DFT results

[r²SCAN] KCaCO3F (P-6m2, no. 187): ε(0) = 7